DFT results

Q: What does r2SCAN+rVV10 give for a (2 1 2)-oriented surface of gold tin fluoride AuSnF6 (P-1) (terminated by F over 2 F)?
A: The outward relaxation of surface F atoms relative to the slab center is 0.55 Å.

Q: What does r2SCAN give for a scheelite-type AgTcO4(1 0 1) slab (terminated by Ag over O)?
A: The outward relaxation of surface Ag atoms relative to the slab center is -0.34 Å.

Task: estimate the r2SCAN result for a (1 1 0)-oriented surface of tantalum nickel boride TaNiB (Cmcm) (terminated by Ta over Ni).
Answer: outward relaxation of surface Ta atoms relative to the slab center -0.17 Å

Q: What does r2SCAN give for the (011) surface of MoCo2B4 (Immm) (ending in B over B and Co)?
A: The outward relaxation of surface B atoms relative to the slab center is -0.14 Å.

Task: estimate the r2SCAN result for a (1 0 0)-oriented surface of Zr3Cu intermetallic (P4/mmm) (terminated by half a plane of Zr over ZrCu).
Answer: outward relaxation of surface Zr atoms relative to the slab center -0.22 Å

Task: estimate the r2SCAN result for a (1 1 0)-oriented surface of PrMn4Al8 intermetallic (I4/mmm) (terminated by half a plane of PrMn2 over 2 Al).
Answer: outward relaxation of surface Mn atoms relative to the slab center 0.06 Å and outward relaxation of surface Pr atoms relative to the slab center -0.07 Å

Task: estimate the r2SCAN result for a (11-20)-oriented surface of gold indium oxide AuInO2 (R-3m) (terminated by AuInO2 over AuInO2).
Answer: outward relaxation of surface Au atoms relative to the slab center -0.09 Å, outward relaxation of surface In atoms relative to the slab center -0.15 Å and outward relaxation of surface O atoms relative to the slab center -0.02 Å

Task: estimate the r2SCAN result for a (1 1 0)-oriented surface of LaAg2In intermetallic (Fm-3m) (terminated by LaAg2In over LaAg2In).
Answer: outward relaxation of surface La atoms relative to the slab center 0.04 Å, outward relaxation of surface Ag atoms relative to the slab center 0.12 Å and outward relaxation of surface In atoms relative to the slab center -0.15 Å

Task: estimate the r2SCAN result for a (01-11)-oriented surface of scandium aluminum fluoride ScAl2F9 (P-3m1) (terminated by half a plane of F over F and ScAl2F6).
Answer: outward relaxation of surface F atoms relative to the slab center -0.14 Å

Task: estimate the r2SCAN result for a (1 1 0)-oriented surface of scandium zirconium oxide Sc2Zr2O7 (C2/m) (terminated by O over O and Sc).
Answer: outward relaxation of surface O atoms relative to the slab center -0.08 Å

Task: estimate the r2SCAN+U result for a double perovskite Sr2CrTaO6(1 1 0) slab (terminated by half a plane of O over Sr2CrTaO2).
Answer: outward relaxation of surface O atoms relative to the slab center -0.34 Å

Q: What does r2SCAN give for the (120) surface of Cu2MgSiSe4 (Pmn21) (ending in CuSe over MgSe and Se)?
A: The outward relaxation of surface Cu atoms relative to the slab center is -0.60 Å and the outward relaxation of surface Se atoms relative to the slab center is -0.01 Å.

Task: estimate the r2SCAN result for the (010) surface of Sm3Ir2Si2 (Cmcm) (ending in 2 Sm over Ir).
Answer: outward relaxation of surface Sm atoms relative to the slab center -0.24 Å

Q: What does r2SCAN give for a (1 0 0)-oriented surface of LaMgFe2Al7 intermetallic (Pbam) (terminated by Al over Mg)?
A: The outward relaxation of surface Al atoms relative to the slab center is -0.11 Å.

Q: What does r2SCAN give for an ordered CdSiAs1.5P0.5(1 0 0) slab (C2) (terminated by half a plane of As over CdSi)?
A: The outward relaxation of surface As atoms relative to the slab center is 0.15 Å.

Task: estimate the r2SCAN result for a Pr2Ti2O5S2(0 0 1) slab (I4/mmm) (terminated by S over Pr).
Answer: outward relaxation of surface S atoms relative to the slab center 0.04 Å

Task: estimate the r2SCAN result for a (0 0 1)-oriented surface of Y3Ir intermetallic (Pnma) (terminated by Ir over Y).
Answer: outward relaxation of surface Ir atoms relative to the slab center -0.69 Å

Task: estimate the r2SCAN result for a Ti2O(PO4)2(0 1 0) slab (P-1) (terminated by half a plane of O over P).
Answer: outward relaxation of surface O atoms relative to the slab center 0.01 Å

Task: estimate the r2SCAN result for a (10-11)-oriented surface of europium copper phosphide EuCuP (P6_3/mmc) (terminated by half a plane of Eu over Cu).
Answer: outward relaxation of surface Eu atoms relative to the slab center -0.25 Å

Task: estimate the r2SCAN result for a KAsOF4(1 1 -1) slab (P2_1/c) (terminated by F (out of 3 F) over 2 F (out of 3 F) and O).
Answer: outward relaxation of surface F atoms relative to the slab center -0.05 Å

Q: What does r2SCAN give for a (1 1 -2)-oriented surface of Co3Ni7 intermetallic (C2/m) (terminated by Co3Ni7 over Co3Ni7)?
A: The outward relaxation of surface Co atoms relative to the slab center is -0.04 Å and the outward relaxation of surface Ni atoms relative to the slab center is -0.04 Å.

Q: What does r2SCAN give for a (0 0 1)-oriented surface of barium phosphide BaP8 (P-1) (terminated by P over P and BaP)?
A: The outward relaxation of surface P atoms relative to the slab center is 0.01 Å.

Q: What does r2SCAN+U give for the (010) surface of Y5Co2O12 (P1) (ending in 2 Y over 4 O)?
A: The outward relaxation of surface Y atoms relative to the slab center is -0.26 Å.

Task: estimate the r2SCAN result for an aragonite-type NdBO3(1 0 1) slab (terminated by 2 O over Nd).
Answer: outward relaxation of surface O atoms relative to the slab center -0.08 Å